Computed values

## C₃H₅N₇O₂ (space group Cc, No. 9)
r2SCAN with spin–orbit coupling results
r2SCAN gap with the coupling: 3.23 eV

## Rb2PbMgCl6 (space group Fm-3m)
r2SCAN with spin–orbit coupling results
r2SCAN gap with the coupling: 3.75 eV

## PScSe₄ (space group P1̄, No. 2)
r2SCAN with spin–orbit coupling results
r2SCAN gap with the coupling: 1.20 eV

## Bi₂In₄S₉ (space group P2₁/m, No. 11)
r2SCAN with spin–orbit coupling results
r2SCAN gap with the coupling: 1.76 eV

## AlBaHPb (space group P3m1, No. 156)
r2SCAN with spin–orbit coupling results
r2SCAN gap with the coupling: 0.33 eV

## CaYAgSe3 (space group P21/m)
r2SCAN with spin–orbit coupling results
r2SCAN gap with the coupling: 1.11 eV

## I₅K₂NORu (space group Pnma, No. 62)
r2SCAN with spin–orbit coupling results
r2SCAN gap with the coupling: 1.46 eV

## C₁₅H₉BrClN₂O₃Re (space group P1̄, No. 2)
r2SCAN with spin–orbit coupling results
r2SCAN gap with the coupling: 1.83 eV

## Na2LiGaF6 (space group P21/c)
r2SCAN with spin–orbit coupling results
r2SCAN gap with the coupling: 7.51 eV

## P₂S₉Te₂ (space group Cc, No. 9)
r2SCAN with spin–orbit coupling results
r2SCAN gap with the coupling: 1.43 eV

## HfZrSi2O8 (space group I-4m2)
r2SCAN with spin–orbit coupling results
r2SCAN gap with the coupling: 5.33 eV

## AgCl₅MgRb₂ (space group Cmc2₁, No. 36)
r2SCAN with spin–orbit coupling results
r2SCAN gap with the coupling: 3.41 eV

## C₈H₂Br₄S₂ (space group C2/c, No. 15)
r2SCAN with spin–orbit coupling results
r2SCAN gap with the coupling: 2.64 eV

## Pd(NH3)2(NO2)2 (space group P-1)
r2SCAN with spin–orbit coupling results
r2SCAN gap with the coupling: 2.34 eV

## Bi₂S₄Sn (space group Pnma, No. 62)
r2SCAN with spin–orbit coupling results
r2SCAN gap with the coupling: 0.46 eV
expt.: Bi2S4Sn (hexagonal): band gap = 0.54 eV

## HgCdBr3 (space group C2/m)
r2SCAN with spin–orbit coupling results
r2SCAN gap with the coupling: 2.84 eV